Computed values

* amorphous Fe₄₀Co₂₅B₃₅: r²SCAN (remark: a learned potential made the glass) density 7.35 g/cm^3